DFT results

r2SCAN run on Y3CoRh [P21/m] finished: first-neighbor distance r(Co–Co) = 2.21 Å, dNN(Y–Rh) = 2.86 Å, dNN(Y–Co) = 2.91 Å
r2SCAN+rVV10 run on Rb3Bi2NpTe6 [C2/m] finished: dNN(Bi–Te) = 3.16 Å, dNN(Np–Te) = 3.18 Å, dNN(Rb–Te) = 3.62 Å
r2SCAN+rVV10 run on CdGeKTe₄Tl [I222, orthorhombic] finished: dNN(Ge–Te) = 2.62 Å, dNN(Cd–Te) = 2.86 Å, dNN(Tl–Te) = 3.50 Å, dNN(K–Te) = 3.53 Å
r2SCAN+rVV10 run on Cs₃PuSc₂Te₆ [C2/m, monoclinic] finished: dNN(Sc–Te) = 2.98 Å, dNN(Pu–Te) = 3.13 Å, dNN(Cs–Te) = 3.69 Å
r2SCAN run on MnRu₂V [P4/mmm, tetragonal] finished: dNN(V–Ru) = 2.56 Å, dNN(Mn–Ru) = 2.65 Å
r2SCAN+rVV10 run on C₉H₁₁ClCu₂O₁₀ [Cmcm, orthorhombic] finished: dNN(H–O) = 0.98 Å, dNN(H–C) = 1.08 Å, dNN(C–O) = 1.23 Å, first-neighbor distance r(C–C) = 1.39 Å, dNN(Cu–O) = 1.90 Å, dNN(H–Cl) = 2.17 Å
r2SCAN run on CaNi₂Sn [Pmma, orthorhombic] finished: first-neighbor distance r(Ni–Ni) = 2.50 Å, dNN(Ni–Sn) = 2.55 Å, dNN(Ca–Ni) = 2.75 Å
r2SCAN run on Fe2Ni6Ga [C2/m] finished: dNN(Fe–Ni) = 2.41 Å, dNN(Ni–Ga) = 2.46 Å
r2SCAN run on Yb2Si5N8 [Cc] finished: dNN(Si–N) = 1.67 Å, dNN(Yb–N) = 2.32 Å
r2SCAN run on Co₄CuGa₅ [P4/mmm, tetragonal] finished: dNN(Co–Ga) = 2.47 Å, dNN(Cu–Ga) = 2.58 Å
r2SCAN run on Ge₄Hf₂Mn₃ [Fmmm, orthorhombic] finished: dNN(Mn–Ge) = 2.46 Å, dNN(Hf–Ge) = 2.84 Å
r2SCAN+rVV10 run on C₇H₁₅ClN₂O₄ [P1, triclinic] finished: dNN(H–N) = 1.02 Å, dNN(C–H) = 1.09 Å, dNN(O–Cl) = 1.44 Å, dNN(C–N) = 1.46 Å
r2SCAN+rVV10 run on GePdS₃ [Cmc2₁, orthorhombic] finished: dNN(Ge–S) = 2.23 Å, dNN(Pd–S) = 2.31 Å
r2SCAN run on SrAg2SiSe2S2 [C2] finished: dNN(Si–S) = 2.13 Å, dNN(Si–Se) = 2.29 Å, dNN(Ag–S) = 2.54 Å, dNN(Ag–Se) = 2.57 Å, dNN(Sr–S) = 3.15 Å
r2SCAN run on FGdO [P4/nmm, tetragonal] finished: dNN(Gd–O) = 2.28 Å, dNN(Gd–F) = 2.52 Å
r2SCAN run on Hf₂Mg₂Zr [I4/mmm, tetragonal] finished: first-neighbor distance r(Mg–Mg) = 3.12 Å, dNN(Hf–Zr) = 3.15 Å
r2SCAN run on BaCu₂Ga [R3̄m, rhombohedral] finished: dNN(Cu–Ga) = 2.49 Å, dNN(Ba–Cu) = 3.15 Å
r2SCAN+rVV10 run on AlBi₂La [P6/mmm, hexagonal] finished: first-neighbor distance r(Al–Al) = 2.55 Å, dNN(Al–Bi) = 2.91 Å, first-neighbor distance r(Bi–Bi) = 3.23 Å, dNN(La–Bi) = 3.34 Å
r2SCAN run on HfSnZr [P4/nmm, tetragonal] finished: first-neighbor distance r(Hf–Hf) = 2.93 Å, dNN(Zr–Sn) = 2.96 Å
r2SCAN run on BiEuO₆Ra₂ [R3̄, rhombohedral] finished: dNN(Bi–O) = 2.11 Å, dNN(Eu–O) = 2.28 Å, dNN(Ra–O) = 3.01 Å
r2SCAN+U run on CoCr2GeO6 [R3] finished: dNN(Ge–O) = 1.86 Å, dNN(Cr–O) = 1.96 Å, dNN(Co–O) = 2.00 Å
r2SCAN run on BaIn₂O₁₀Si₃ [P2₁/m, monoclinic] finished: dNN(Si–O) = 1.60 Å, dNN(In–O) = 2.11 Å, dNN(Ba–O) = 2.69 Å
r2SCAN+rVV10 run on As₃BiY₄ [P6₃/mmc, hexagonal] finished: dNN(Y–As) = 2.88 Å, dNN(Y–Bi) = 3.15 Å
r2SCAN run on La10Si17 [Imm2] finished: first-neighbor distance r(Si–Si) = 2.37 Å, dNN(La–Si) = 3.16 Å